[LDA] TiNb3Si2 (space group Fmm2) (remark: doubtful: it includes the strain energy of another functional's geometry): E_mix (ref. Ti2Si and Nb2Si, both I4/mcm) = -14.81 meV atom⁻¹